According to r2SCAN+rVV10, Pt substituting for Al in AlSb (remark: this charge state isn't settled) has a platinum Bader net charge at a total defect charge of -1 of -0.82 e.